Calculated properties

Experimentally, AlAsO4 (P3121) has a formation enthalpy of -1431.1 kJ/mol (298.15 K). Calculations on AlAsO₄ (I4̄) with PBEsol yield an energy of formation of -2.0 eV/atom.
Calculations on AsGa₄NP₂ (R3m) with PBEsol yield an energy of formation of -0.2 eV/atom.
Calculations on C₂CdN₄Sr (R3̄m) ((2,2) superlattice) with PET-OMat-S (machine-learned potential) yield an energy of formation of -0.4 eV/atom.
Calculations on AsMoP₂Ta₂ (Amm2) with mBEEF (remark: doubtful: it includes the strain energy of another functional's geometry) yield an energy of formation of -0.6 eV/atom.
With PET-OMAD-S (machine-learned potential), we obtain for AlSe (R3m) (remark: doubtful: it includes the strain energy of another functional's geometry) an energy of formation of -0.7 eV/atom.
Calculations on In₂MgP₂ (P6₃/mmc) with HSE06 (remark: doubtful: it includes the strain energy of another functional's geometry) yield an energy of formation of -0.4 eV/atom.
Calculations on Mg2Hg3STe4 (R3m) with PET-OMat-S (machine-learned potential) yield an energy of formation of -0.4 eV/atom.
Calculations on Al₇GaS₁₄Sr₂ (P1) with optPBE-vdW (remark: doubtful: it includes the strain energy of another functional's geometry) yield an energy of formation of -1.4 eV/atom.
Calculations on Nb2IrZn (P4/mmm) with N12 yield an energy of formation of -0.3 eV/atom.
Calculations on CsAuF6 (R-3m) with PBEsol yield an energy of formation of -1.6 eV/atom.
With PET-MAD-S 1.6 (machine-learned potential), we obtain for TaW2Mo3 (P4/mmm) an energy of formation of -0.1 eV/atom.
With LDA, we obtain for TiAgAl2 (P4/mmm) an energy of formation of -0.3 eV/atom.
With r2SCAN, we obtain for C₅Si₃W₂ (P3m1) an energy of formation of 0.1 eV/atom.
Calculations on Hg₂MgS₂Te₂Zn (Fmm2) with HSE06 yield an energy of formation of -0.6 eV/atom.
Calculations on CoLaY (Immm) with PBEsol yield an energy of formation of -0.1 eV/atom.
Calculations on Cu₃Mg₄Zn (P4/mmm) with MS0 (remark: doubtful: it includes the strain energy of another functional's geometry) yield an energy of formation of -0.1 eV/atom.
Calculations on LiMgO₄V (Cmcm) with LDA (remark: doubtful: it includes the strain energy of another functional's geometry) yield an energy of formation of -2.8 eV/atom.
Calculations on Al₆Hf₂Zr (P6/mmm) with PBEsol yield an energy of formation of -0.4 eV/atom.
Calculations on Ga₅P₃Sb₂ (Imm2) with SOGGA11 (remark: doubtful: it includes the strain energy of another functional's geometry) yield an energy of formation of -0.2 eV/atom.
With r2SCAN, we obtain for Lu₂MgO₄ (Imma) an energy of formation of -3.5 eV/atom.
Calculations on AuGa₃Sr₂ (P6̄m2) with PBEsol yield an energy of formation of -0.6 eV/atom.
With r2SCAN, we obtain for AgKTe (P6̄m2) an energy of formation of -0.8 eV/atom.
Calculations on CCaGe (P4/nmm) with PBEsol yield an energy of formation of 0.1 eV/atom.
Calculations on Cd2MgHg2ZnS6 (Cm) with GAM yield an energy of formation of -0.5 eV/atom.
With SevenNet-l3i5 (machine-learned potential), we obtain for Br₂F₄Rb₂Te (I4/mmm) an energy of formation of -2.1 eV/atom.
Calculations on Ni₈W (I4/mmm) with LDA yield an energy of formation of -0.1 eV/atom.
With MACE-MPA-0 (machine-learned potential), we obtain for AlAsIn₃Sb₃ (Pm) an energy of formation of -0.2 eV/atom.
With PET-OMat-S (machine-learned potential), we obtain for Al₁₀NbW (P312) an energy of formation of -0.2 eV/atom.
With PBEsol, we obtain for O₁₂V₆W (R3̄) an energy of formation of -2.2 eV/atom.
Calculations on Ag₃Cu₂Sr (R3m) with HSE06 yield an energy of formation of 0.0 eV/atom.
Calculations on Ru₂Si₃ (P3̄m1) with PBEsol yield an energy of formation of -0.5 eV/atom.
Calculations on Ag₃PdZr₄ (P4/mmm) with r2SCAN yield an energy of formation of -0.1 eV/atom.